optB88-vdW//PBE0-D3(BJ) run on gas-phase reaction Co(acac)2 → Co(acac) + acac, acac: acetylacetonate (remark: not checked against measurements) finished: reaction enthalpy at 298 K = 391.3 kJ/mol
DFT-r2SCAN run on O3SrTi (Pm-3m), cubic perovskite structure, in tension along [100], other stresses relaxed (remark: in r2SCAN the structure is unstable, or nearly so, even before it's strained) finished: strain energy (at 30% tensile strain) = 407.1 meV/atom
r²SCAN+rVV10 on rev-vdW-DF2 geometries run on clean molybdenum (110) surface, ordered monolayer of the thiol C2H6S (R-SH → RS* + ½ H2, R = ethyl), grafting density 4.09 molecules/nm², 2 per simulation cell (remark: this kind of calculation missed its lab check; such changes were mostly too negative) finished: change in work function on coating = -1.99 eV
RPBE + defect scattering theory run on AlNb3 (Pm-3n), O interstitial (remark: not checked against measurements; the lattice has imaginary phonons in one or more functionals; may not be converged with the cell's size; may depend on the cell's size) finished: residual resistivity in the dilute limit = 53.5 μΩ cm per at.%
r²SCAN+rVV10 run on bare amorphous InGaZnO4, Cl atom (in Cl2HSi; bonded to Si) of reacted SiHCl3 (split into Cl2HSi (on O and Zn) and Cl (on Ga)), coverage 0.86 per nm² (remark: one small patch, and a learned potential made the glass; other products may be lower) finished: bond length Cl-Si = 2.02 Å, height above the adsorbate-free surface's top heavy atom = 0.8 Å
RPBE ΔSCF on r²SCAN+rVV10 geometries run on clean TiN(100), Zr atom (bonded to 4 Cl, and to N of the surface) of intact adsorbed ZrCl4, adsorption density 0.86 nm⁻² (remark: its lab check passed, but had no case like this; its calibration, in a metal, may not carry over; less sure for a transition metal in a compound) finished: core-level Zr 3d5/2 binding energy (from the Fermi level, calibrated to one measured line) = 180.32 eV
DFT-HSE06 run on rutile (O2Ti), Ti-site Zn, atoms exchanged with reservoirs of the pure elements (remark: a hybrid suits this metal reservoir poorly; not checked against measurements) finished: formation energy with Fermi level in mid gap = 6.58 eV, most stable charge with Fermi level in mid gap = -2 e, formation energy with Fermi level at valence band top (charge -2) = 9.98 eV
DFT-HSE06 run on a regular Si-Si bond near the interface of SiO2 on Si(001), 0.2 Å into the amorphous SiO2 from interface 2, total charge 0, reaction: Si-Si + NH3 → Si-NH2 + H-Si (remark: one path at one site in one model; the bonds that change differ from those named; not checked against measurements) finished: forward barrier = 3.09 eV, reverse barrier = 0.88 eV, reaction energy (final less initial state) = 2.21 eV
ωB97X-D3(BJ) run on gaseous PH2(NEt2)⁺, doublet, cation of: (diethylamino)phosphine finished: zero-point energy = 4.310 eV
PBE0-D3(BJ)/SMD//B3LYP-D4 run on reaction of Hf(OH)3(OHf(OH)3) with NH3 in water to yield Hf(OH)3(NH2) and Hf(OH)4, in pure water, 1 M undissociated molecules, continuum solvation only (remark: checked against only a few measurements) finished: Gibbs energy of reaction at 25 °C = 81.0 kJ/mol
r²SCAN+rVV10 run on hydroxylated wz-ZnO(0001) with 5.6 OH per nm² in bridging positions, band of the antisymmetric Si-C stretch of CH3 bonded to Si (mixed with the rock of CH3 bonded to Si; one mode per cell) at the reacting site after the step O-H* + SiMe3(NMe2) → O-SiMe3* + HNMe2, 1.1 nm² supercell (remark: such values missed their lab check in r2SCAN+rVV10; the slab has an unscreened polarization field; the product may have lower forms) finished: harmonic wavenumber = 675 cm-1, harmonic wavenumber with D in place of H = 552 cm-1
DFT (LDA) run on wurtzite GaN with Sc on 50% of the cation sites, stress-free, one quasi-random Ga24Sc24N48 cell, single domain (remark: not checked against measurements) finished: elastic constant C11 = 270 GPa, elastic constant C12 = 160 GPa, elastic constant C13 = 136 GPa, elastic constant C33 = 138 GPa, elastic constant C44 = 83 GPa
rev-vdW-DF2 run on dissociation of adsorbed BH2N(CH3)2 into adsorbed BHN(CH3)2 and H on W(110) finished: B-H distance in the transition state (breaking bond) = 2.11 Å, magnitude of the transition state's imaginary frequency (rigid slab) = 581 cm-1, net Bader charge on the adsorbate in the transition state = -0.82 e, zero-point correction to the forward barrier = -0.12 eV
DFT-r2SCAN run on CdTe (F-43m), Frank partial of vacancy type, 1/3⟨111⟩ partial dislocation, line along ⟨110⟩, fault in the (111) plane, core configuration of lowest energy found, periodic dipoles with 22 Å between cores (remark: not checked against measurements) finished: shortest Cd-Te bond (at the Cd core) = 2.75 Å, longest Cd-Te bond (at the Cd core) = 3.04 Å, shortest Cd-Cd bond (at the Cd core) = 2.68 Å, longest Cd-Cd bond (at the Cd core) = 2.86 Å
PBEsol on rescaled r²SCAN geometries run on Al (Fm-3m), free-standing 0.75 nm diameter [111] nanowire, 19 atoms per unit cell, T = 300 K, transport along the wire axis (remark: not checked against measurements) finished: ballistic conductance = 4.41 G₀, ballistic conductance per cross-sectional area = 0.773 ×10¹⁵ S/m², ratio to the bulk's ballistic conductance per area = 0.523, ratio to the bulk's conductivity (at the same constant relaxation time) = 0.286
rev-vdW-DF2 run on C2H5 on the mixed aluminum/rhodium-terminated RhAl (110) surface finished: shortest bond from adsorbate C to surface Rh = 2.20 Å, longest C-H bond length within the adsorbate = 1.11 Å, C-C bond length within the adsorbate = 1.52 Å
transition-state theory on optB88-vdW//r²SCAN+rVV10 run on amorphous Al2O3 with 7.2 OH/nm², reaction [C2H5O]* + Mo(PhEt)2 → [C2H5O]Mo(PhEt)* + PhEt (Mo(PhEt)2 = bis(ethylbenzene)molybdenum) at a full inhibitor layer of ethanol (bound by EtOH + OH* → C2H5O* + H2O; 5.4 per nm²), surface cell area 1.11 nm², p = 10 Pa (remark: not checked against measurements; an unconfirmed saddle; crowded by its periodic images; one patch of a glass that a learned potential made; the separated products may be too high; the slab has a lower form; with estimated vibrations) finished: log10 of the net rate per site in s⁻¹, ignoring competing reactions (150 °C) = -23.7, log10 of the net rate per site in s⁻¹, ignoring competing reactions (250 °C) = -19.6, log10 of the net rate per site in s⁻¹, ignoring competing reactions (350 °C) = -16.9
DFT-r2SCAN run on Cu self-diffusion along the Σ7 (111) twist grain boundary in fcc Cu (remark: this method missed its lab check) finished: formation energy of the Cu vacancy = 0.76 eV, formation energy of the Cu self-interstitial = 2.38 eV
DFT-HSE06 run on oxygen-vacancy–hydrogen complex near the interface of an amorphous Al2O3 film on amorphous InGa3Zn2O8, a-InGa3Zn2O8 side of interface 1, d = 2.6 Å (remark: one site in one model; the passivant doesn't stay bonded at the defect; not checked against measurements) finished: binding energy (positive if bound) relative to interstitial H 5.5 Å into the amorphous InGa3Zn2O8 (Fermi level at the CBM of amorphous InGa3Zn2O8) = -0.39 eV
scalar-relativistic r²SCAN run on pair of neutral F and Sr atoms in vacuum, interaction energy as a fraction of the bare internuclear repulsion, lowest state identified (remark: not checked against measurements) finished: screening function (1 Å apart) = 0.0100, screening function (1.1 Å apart) = 0.00665, screening function (1.2 Å apart) = 0.00426, screening function (1.3 Å apart) = 0.00248, screening function (1.4 Å apart) = 0.00109, screening function (1.5 Å apart) = 1.35e-05
PBEsol ΔSCF on r²SCAN+rVV10 geometries run on bare Ru(0001) surface, surface Ru atom (bonded to 9 Ru, and to Cl of the adsorbate; level with the adsorbate-free surface's top heavy atom; one of 9 alike) beside reacted GeCl4 (split into ClGe (on Ru) and 3 × Cl (on Ru)), adsorption density 0.99 nm⁻² (remark: its lab check passed, but had no case like this; other products may be lower) finished: core-level Ru 3d5/2 binding energy (from the Fermi level, calibrated to one measured line) = 279.79 eV, core-level Ru 3d5/2 binding-energy shift (relative to the substrate's own line) = -0.20 eV
ωB97M-V//ωB97X-D3(BJ) run on electron-impact ion-pair formation from gas-phase GeCl(OH)2 yielding GeCl(OH)⁺ and OH⁻ (remark: not checked against measurements) finished: thermochemical threshold energy at 0 K = 10.30 eV
RPBE//rev-vdW-DF2 run on dissociation of adsorbed CH3C(CH)(CH3)NH2 into adsorbed CH3C(C)(CH3)NH2 and H on Co(0001) finished: activation barrier from the adsorbed reactant = 0.38 eV
dielectric-dependent range-separated hybrid r²SCAN run on Hf on Mo's site in free-standing monolayer 2H-MoSe2 finished: most stable charge with Fermi level in mid gap = -1 e, highest stable charge = 1 e, lowest stable charge = -2 e
r²SCAN molecular dynamics run on (100) silicon substrate, originally bare with buckled dimers in a p(2×2) pattern, that has taken up 13.5 × 10¹⁴ F atoms cm⁻², recoil ejection of F from the surface, 7.563 eV F recoil perpendicular to and away from the surface, outermost site, 1 F–Si surface bond, cell area 1.18 nm², 0 K, one run finished: greatest force pulling the F back = 3.80 eV/Å, rise of the F at the greatest force = 0.54 Å, angle of its flight from the normal (as the F comes clear) = 35 degrees, kinetic energy of its lateral motion (as the F comes clear) = 0.34 eV, kinetic energy of the slab (as the F comes clear) = 0.45 eV, largest displacement in the slab (as the F comes clear) = 0.58 Å
RPBE run on Ga2O3 (C2/m), β-gallia-type structure, axes b < c < a, β = 104°, in uniaxial strain normal to (100), lateral lattice held finished: true tensile stress (at 1.2% tensile strain) = 2.17 GPa, true tensile stress (at 3% tensile strain) = 5.03 GPa, true tensile stress (at 4.5% tensile strain) = 6.98 GPa, true tensile stress (at 6% tensile strain) = 8.48 GPa, true tensile stress (at 7.5% tensile strain) = 8.99 GPa, true tensile stress (at 7.9% tensile strain) = 8.98 GPa
harmonic transition-state theory on rev-vdW-DF2 run on loss of one O atom from adsorbed MoO2Cl to the surface, forming MoOCl* and O*, on Si-terminated Mo3Si(110) (remark: this method missed its lab check on barriers; the barrier may be far too high, as the path may not begin at the reactant's lowest pose) finished: log10 of the forward rate constant in s⁻¹ (200 °C) = 4.6, log10 of the forward rate constant in s⁻¹ (300 °C) = 6.1, log10 of the forward rate constant in s⁻¹ (400 °C) = 7.1, log10 of the backward rate constant in s⁻¹ (300 °C, per site at unit coverages) = 6.7
RPBE//rev-vdW-DF2 run on splitting of surface-bound TiI4 into adsorbed TiI3 and one iodine adatom on the silicon-terminated (111) face of C54-structure TiSi2 precovered with 8.8 extra silicon atoms per square nanometer, 1.36 nm² surface supercell (remark: the reactant is unbound in this method, so this means little) finished: activation barrier from the adsorbed reactant = 0.29 eV
DFT-r2SCAN run on H_i in a-In-Ga-Zn-O (In:Ga:Zn = 1:2:1), mean over samples, E_F = E_CBM, vs. ½H2 (remark: a learned potential made the glass; the activation energy is too high, to judge by measurements) finished: lowest formation energy plus long-range migration barrier (charge +1) = 0.32 eV
DFT-PBEsol run on LaIrP (I41md), r2SCAN structure finished: ballistic conductance per area (across the (001) plane) = 0.311 ×10¹⁵ S/m², ballistic conductance per area (across the (100) plane) = 0.362 ×10¹⁵ S/m², ballistic conductance per area (across the (110) plane) = 0.419 ×10¹⁵ S/m², ballistic conductance per area (across the (101) plane) = 0.376 ×10¹⁵ S/m², ballistic conductance per area (across the (111) plane) = 0.422 ×10¹⁵ S/m²
r²SCAN+rVV10 run on ZrO2 in the amorphous state, reaction Zr-O + H2 → Zr-H + H-O of one molecule with one Zr-O bond, at one 2.16 Å bond picked for a low product, with the attacked Zr bonded to 6 O, and the leaving O to 3 Zr at angles of 101° and 102° to the bond, with the molecule beside it, before it reacts (remark: a learned potential made the glass; other bonds change too) finished: Bader charge of the attacked Zr = 2.63 e, Bader charge of the leaving O = -1.33 e, Bader charge of the molecule's attacking H = 0.03 e, Bader charge of the transferred H = -0.06 e
HSE06 + Boltzmann transport with a constant mean free path run on AsInPt5 (P4/mmm), r2SCAN-optimized geometry (remark: not checked against measurements) finished: transverse orbital magnetoresistance Δρ/ρ (averaged over three axes, with field times mean free path at 100 T nm) = 1.0 %, transverse orbital magnetoresistance Δρ/ρ (averaged over three axes, with field times mean free path at 1000 T nm) = 42 %, longitudinal orbital magnetoresistance Δρ/ρ (averaged over three axes, with field times mean free path at 100 T nm) = 0.29 %, longitudinal orbital magnetoresistance Δρ/ρ (averaged over three axes, with field times mean free path at 1000 T nm) = 11 %